compound  symmetry  method  result
AcTi4S8  R-3m  r²SCAN  magnetisation 0.003 T; spin polarisation at Fermi level 13 %
NiCr7O12  R3c  r²SCAN+U  magnetisation 0.17 T; spin polarisation at Fermi level 23 %
Co2Mn3Cr3O16  Cm  r²SCAN+U  magnetisation 0.63 T; spin polarisation at Fermi level 100 %
K2LiPt2O6  C2/m  r²SCAN  magnetisation 0.077 T; spin polarisation at Fermi level -82 %
NbNi14Cu  P4/mmm  r²SCAN  magnetisation 0.48 T; spin polarisation at Fermi level -69 %
ZrTiGa  P4/nmm  r²SCAN  magnetisation 0.18 T; spin polarisation at Fermi level 13 %
C15H17CuN5O  P21  r²SCAN+rVV10  magnetisation 0.033 T
LiGdSi2  Pnma  r²SCAN  magnetisation 1.12 T; spin polarisation at Fermi level 19 %
BaEu2V2O8  R-3m  r²SCAN  magnetisation 0.89 T
TlCeS2  R-3m  r²SCAN+rVV10  magnetisation 0.10 T
Na2Cu2MnTe4  C2/m  r²SCAN  magnetisation 0.19 T; spin polarisation at Fermi level 41 %
Ce2Th3O9  I-4m2  r²SCAN+U  magnetisation 0.11 T
Fr2NaRuF6  Fm-3m  r²SCAN  magnetisation 0.066 T
Cr4O3F9  P1  r²SCAN+U  magnetisation 0.58 T
Tl3CrU2S6  C2/m  r²SCAN+rVV10  magnetisation 0.35 T; spin polarisation at Fermi level 100 %
YTe  P-6m2  r²SCAN+rVV10  magnetisation 0.17 T; spin polarisation at Fermi level -17 %